{"compound": "KBa4B3N6", "space_group": "Im-3m, cubic", "method": "r²SCAN", "net spin moment [μ_B/atom]": 0.0}
{"compound": "PbF2", "space_group": "Fm-3m, cubic", "method": "r²SCAN", "net spin moment [μ_B/atom]": 0.0}
{"compound": "CaAcTeI3", "space_group": "P21/m, monoclinic", "method": "r2SCAN+rVV10", "net spin moment [μ_B/atom]": 0.0}
{"compound": "Tm5Pd2Cd", "space_group": "I4/mcm, tetragonal", "method": "r²SCAN", "remark": "4f moments left out", "net spin moment [μ_B/atom]": 0.1}